Calculated properties

BAs(110) contacted by Pd₂B; r²SCAN; γ_int 1.26 J m⁻²